DFT results

At the r2SCAN+rVV10 level, Cr2S3Se (P3m1) (+1% biaxial strain in the (0001) plane) (remark: doubtful: the gap is so narrow that the bands may be crossed or inverted) shows a calculated minimum direct band gap of 0.485 eV.
At the MACE-MPA-0 (machine-learned potential) level, Pt₂In (No. 194) (-2% isotropic strain within the (0001) plane) shows a strain energy of 16.31 meV per atom and an average of the two in-plane principal stresses (tension taken as positive) of -7.846 GPa.
At the r²SCAN level, Cs₂CrBr₆ (No. 225) (+3% [110] uniaxial strain) shows a mean atomic volume of 34.6 Å^3/atom.
At the PET-OMat-S (machine-learned potential) level, Al₂Co₃ (No. 166) shows a compression modulus of 157 GPa.
According to PBEsol, Zr₃NbC₂N₂ (No. 166) has a mean atomic volume of 11.8 Å^3/atom.
According to PBEsol, Ta₂Co (No. 140) (+1.6% [001] uniaxial strain) (remark: doubtful: the average over energy may be far from the value at the Fermi level itself, and can even change the other way) has a DOS within ~0.2 eV of EF of 0.842 states/eV per atom.
According to LDA, MnFe₃Ga₄ (No. 123) has a DOS within ~0.2 eV of EF of 0.968 states/eV per atom, a spin polarization around the Fermi energy of -59.16 %, a Voigt–Reuss–Hill shear modulus of 94.56 GPa, a Young's modulus (Voigt–Reuss–Hill average) of 246.2 GPa, an elastic tensor component C11 of 284.0 GPa and an elastic tensor component C12 of 166.3 GPa.
According to SevenNet-l3i5 (machine-learned potential), Cs₅AuO₂Te (No. 123) has a heat of formation of -1.04 eV per atom.
At the HSE06 level, DyFe3B2 (P6/mmm) (+6.75% shear strain between [11-20] and [0001]) shows a DOS within ~0.2 eV of EF of 0.273 states/eV per atom, a spin polarization around the Fermi energy of 21.86 % and a maximum spin magnetic moment on a single atom of 4.811 Bohr magnetons.
At the r²SCAN level, NaLi2CrO4 (I-42m) (at 5 GPa) shows an a-axis lattice constant of 4.988 Å, a cell length c of 6.575 Å, a theoretical density of 3.103 g/cm^3, an average nearest-neighbor distance of 1.839 Å, a d_min(Li–first shell) of 1.921 Å and a maximum first-shell bond length around lithium of 1.921 Å.
According to r²SCAN, FeTi₂Si₂ (No. 127) (lattice parameters set to FeTi₂Ge₂ values) has a DOS within ~0.2 eV of EF of 0.486 states/eV per atom, a spin polarization around the Fermi energy of -7.72 % and a maximum spin magnetic moment on a single atom of 2.632 Bohr magnetons.
At the HSE03 level, CoCuO4 (I41md) shows a magnetic moment of 0.42 μ_B/atom.